Formula & Space group & Theory & Atomic volume [Å³ per atom] \\
\hline
CeZr2O6 & Immm & r2SCAN+rVV10 & 11.7 \\